rubidium manganese hydride (Rb₃MnH₅) (I4/mcm) by r2SCAN => rubidium phonon band centre 65 cm^-1, manganese phonon band centre 130 cm^-1, hydrogen phonon band centre 715 cm^-1
huntite C₄CaMg₃O₁₂ by r2SCAN => calcium phonon band centre 201 cm^-1, magnesium phonon band centre 320 cm^-1, carbon phonon band centre 1032 cm^-1, oxygen phonon band centre 532 cm^-1
NaGdO2 (I41/amd) by r2SCAN => sodium phonon band centre 207 cm^-1, gadolinium phonon band centre 141 cm^-1, oxygen phonon band centre 359 cm^-1
barium phosphide (BaP) (P6̄2m) by r2SCAN+rVV10 => barium phonon band centre 87 cm^-1, phosphorus phonon band centre 206 cm^-1
barium silver scandium selenide (BaAgScSe₃) (P2₁/m) by r2SCAN+rVV10 => silver phonon band centre 91 cm^-1, barium phonon band centre 85 cm^-1, scandium phonon band centre 187 cm^-1, selenium phonon band centre 135 cm^-1
strontium scandium iridium oxide (Sr₃ScIrO₆) (R3̄c) by r2SCAN => strontium phonon band centre 147 cm^-1, scandium phonon band centre 297 cm^-1, iridium phonon band centre 187 cm^-1, oxygen phonon band centre 401 cm^-1
ordered Hf₀.₅Zr₀.₅O₂ (P1̄) by r2SCAN => hafnium phonon band centre 165 cm^-1, zirconium phonon band centre 238 cm^-1, oxygen phonon band centre 457 cm^-1
WC-type zirconium monotelluride by r2SCAN => zirconium phonon band centre 165 cm^-1, tellurium phonon band centre 139 cm^-1
iron ruthenium oxide (FeRuO₄) (P2₁/c) by r2SCAN+U => first moment of the normalized phonon density of states 380 cm^-1, Debye temp. (from avg. phonon frequency) 730 K, maximum phonon gap 0 cm^-1, zero-point energy 70.8 meV per atom, specific isochoric heat capacity cv at T = 298 K 0.505 kJ/(kg K)
Ag2GaSbS4 (Pmn21) by r2SCAN => silver phonon band centre 67 cm^-1, gallium phonon band centre 177 cm^-1, antimony phonon band centre 106 cm^-1, sulfur phonon band centre 234 cm^-1
GaTaO₄ (gallium orthotantalate) (Pnc2) by r2SCAN => gallium phonon band centre 220 cm^-1, tantalum phonon band centre 182 cm^-1, oxygen phonon band centre 476 cm^-1
C1b MnPtSn by r2SCAN => manganese phonon band centre 161 cm^-1, platinum phonon band centre 108 cm^-1, tin phonon band centre 133 cm^-1